Computed values

trigonal Se (space group P3121) (+1.12% shear strain between [0001] and [1-100]) was studied in r2SCAN+D3(BJ) (remark: without LO-TO splitting), where its highest phonon wavenumber at q = 0 (without LO–TO splitting) equals 234 cm-1. In experiments on unstrained Se (trigonal, P3121), the highest zone-centre phonon is 29.5 meV (A1 mode, Raman). Within r2SCAN meta-GGA, CaAl2O4 (space group No. 11) (remark: without LO-TO splitting) is found to have a highest phonon wavenumber at q = 0 (without LO–TO splitting) of 756 cm-1. SnSe2O6 (space group P21/c) (-1.2% biaxial strain in the (100) plane) was studied in HSE06 hybrid DFT (remark: without LO-TO splitting), where its highest phonon wavenumber at q = 0 (without LO–TO splitting) equals 926 cm-1. 15R-SiC (-0.8% [11-20] uniaxial strain) was studied in non-SCC DFTB (tight binding) (remark: without LO-TO splitting), where its highest phonon wavenumber at q = 0 (without LO–TO splitting) equals 810 cm-1. As measured, unstrained SiC (15R, R3m) has a highest zone-centre phonon of 965 cm⁻¹ (Raman).